| Formula | System | Theory | Remark | Mean reaction energy per molecule [eV] | Reaction energy of putting back the most weakly held molecule [eV] |
|---|---|---|---|---|---|
| pristine Cu(111) | full inhibitor layer of butanethiol (bound by BuSH → C4H9S* + ½ H2), 1.48 nm² periodic slab, molecular surface concentration 6.1 nm⁻² | r2SCAN+rVV10 | this method missed its lab check on layers' densities and losses | -1.55 | -1.77 |
| amorphous HfO2 surface bearing 6.7 OH groups per nm² | full inhibitor layer of 1,2,4-triazole (bound by triazole + OH* → C2H2N3* + H2O), 1.19 nm² periodic slab, molecular surface concentration 4.2 nm⁻² | rev-vdW-DF2//r2SCAN+rVV10 | r2SCAN+rVV10 missed its lab check on layers' densities and losses; one patch of a glass that a learned potential made | -0.27 | -0.11 |
| pristine W(110) | full inhibitor layer of (dimethylamino)trimethylsilane (bound by SiMe3(NMe2) → SiC5H14N* + ½ H2), 1.48 nm² periodic slab, molecular surface concentration 2.0 nm⁻² | optB88-vdW//r2SCAN+rVV10 | r2SCAN+rVV10 missed its lab check on layers' densities and losses | -1.22 | -1.13 |
| pristine Ru(0001) | full inhibitor layer of trimethoxy(propyl)silane (bound by Si(nPr)(OMe)3 → SiC6H15O3* + ½ H2), 1.57 nm² periodic slab, molecular surface concentration 1.9 nm⁻² | RPBE//r2SCAN+rVV10 | r2SCAN+rVV10 missed its lab check on layers' densities and losses | 1.46 | 2.01 |
| model SiOCH: methylated a-SiO2, 2.8 Si-CH3 nm⁻², 1.4 OH nm⁻² | full inhibitor layer of FC6H4NH2 (bound by FC6H4NH2 → C6H5NF* + H*, opening a bond of the surface), 1.45 nm² periodic slab, molecular surface concentration 3.4 nm⁻² | r2SCAN+rVV10 | this method missed its lab check on layers' densities and losses; one patch of a glass that a learned potential made; the slab may have a lower form; this layer may not form | -0.51 | -0.31 |
| amorphous Si3N4 with 4.3 NH2 and 4.3 NH per nm² | full inhibitor layer of butanethiol (bound by BuSH + NH2* → C4H9S* + NH3), 1.16 nm² cell, 2.6 molecules per nm² | ωB97M-V//r2SCAN+rVV10 | r2SCAN+rVV10 missed its lab check on layers' densities and losses; one patch of a glass that a learned potential made; the slab has a lower form; this layer may not form | -0.43 | -0.51 |
| amorphous Al2O3 surface bearing 7.2 OH groups per nm² | full inhibitor layer of dichlorodimethylsilane (bound by SiMe2Cl2 + H* → SiC2H6Cl* + HCl), 1.11 nm² periodic slab, molecular surface concentration 3.6 nm⁻² | ωB97M-V//r2SCAN+rVV10 | r2SCAN+rVV10 missed its lab check on layers' densities and losses; one patch of a glass that a learned potential made; the slab has a lower form | -0.55 | -0.15 |
| TiN (100), bare | full inhibitor layer of butylamine (bound by BuNH2 → C4H10N* + ½ H2), 1.78 nm² periodic slab, molecular surface concentration 5.6 nm⁻² | RPBE//r2SCAN+rVV10 | r2SCAN+rVV10 missed its lab check on layers' densities and losses | 0.35 | 0.91 |